1. Ge3TeSe2 (space group P3m1): r2SCANh calculated band gap 0.77 eV
2. Y4NiS3 (space group P2/c): r2SCAN, harmonic ω_max (r2SCAN) 287 cm⁻¹, lowest cell-doubling phonon frequency (r2SCAN, negative if imaginary) 45 cm⁻¹, high-to-low edge ratio of the lowest-lying vibrational band gap at the r2SCAN level (1 if no gap opens) 1.16, volumetric heat capacity at 298 K in the harmonic approximation (r2SCAN) 1.789 MJ/(m³·K)
3. Sr2Ca2Bi2O (strontium calcium bismuth oxide) (space group I4/mmm): DFT-HSE06 calculated E_g^dir 1.48 eV, density 5.69 g/cm^3, energy relative to competing phases -49 meV atom⁻¹
4. Nb3P2 (niobium phosphide) (space group P4/m): r2SCAN+rVV10 density 7.16 g/cm^3, energy relative to competing phases 48 meV atom⁻¹, cohesive energy E_c 6.46 eV atom⁻¹, total DOS at the Fermi energy 0.49 per eV per atom
5. β-germanium(IV) nitride: DFT-r2SCAN r2SCAN high-frequency relative permittivity 4.80
6. Hf2V2C3 (hafnium vanadium carbide) (space group C2/m): Eliashberg theory (on r2SCAN's linear response, with PBEsol's spin-orbit correction) r2SCAN electronic specific heat coefficient γ, including any spin-orbit correction 7.40 mJ/(mol K²), r2SCAN superconducting critical temperature from the anisotropic Eliashberg equations with any spin–orbit coupling (SOC) correction applied 0.0 K, electron-phonon coupling constant 0.28, superconducting transition temperature from isotropic Eliashberg theory 0.0 K, λ_ep⟨(ħω)²⟩ in r²SCAN, including any correction for spin–orbit coupling 616 meV², Allen-Dynes logarithmic average frequency ω_ln (r2SCAN, any SOC correction included) 32.8 meV
7. Ag2TeI4 (space group C2/m), (20-1) surface: r2SCAN+rVV10 E_vac − E_VBM 5.80 eV
8. V2Ni (space group P42/mnm): Meep, on r2SCAN image contrast of the mask's dense lines 92.0 %, two-pitch best-focus delta of the mask 13.9 nm
9. Mg4Se3S (space group R3m), (11-20) surface: DFT-r2SCAN surface formation energy 0.56 J/m²
10. Zn4SeS3 (space group P-43m), temperature: 300: DFT-PBEsol phonon thermal conductivity κ_ph in the best heat-conducting direction at 300 K (Boltzmann transport, PBEsol functional) 20.57 W m⁻¹ K⁻¹, average κ_L at 300 K without isotope scattering (PBEsol, phonon BTE) 21.76 W m⁻¹ K⁻¹, τ_4ph⁻¹/τ_tot⁻¹ of heat-carrying modes (300 K, BTE, PBEsol) 16.1 %, phonon mean free path at 50% cumulative lattice thermal conductivity at 300 K (BTE, PBEsol) 303.1 nm, lattice thermal conductivity along the a axis at 300 K from the Boltzmann transport equation with the PBEsol functional 20.57 W m⁻¹ K⁻¹, BTE-calculated LTC parallel to the b axis at 300 K using the PBEsol functional 20.57 W m⁻¹ K⁻¹
11. Zn3MoN4 (space group Pmn21), temperature: 300, grain: 20, mass of: Zn, mass: 24.3: Boltzmann equation in r2SCAN, with Zn's mass set to 24.3 relative coherence contribution to the lattice thermal conductivity at 300 K (BTE, r2SCAN, one element's mass changed) 1.00 %, Γ_4ph/Γ_total of heat-carrying phonons at 300 K (r2SCAN, BTE, mass of one element changed) 6.0 %, phonon mean free path at 50% cumulative lattice thermal conductivity at 300 K (BTE, r2SCAN, one element's mass changed) 300.2 nm, κ_L along a at 300 K (BTE, r2SCAN, one element's mass modified) 46.60 W m⁻¹ K⁻¹, b-axis lattice thermal conductivity at 300 K (BTE, r2SCAN) with the atomic mass of one element changed 40.78 W m⁻¹ K⁻¹, r²SCAN Boltzmann transport lattice thermal conductivity κ_lat along c at 300 K with an artificial mass for one element 47.99 W m⁻¹ K⁻¹
12. MnNi5As (manganese nickel arsenide) (space group P4/mmm): r2SCAN+rVV10 calculated band gap 0.00 eV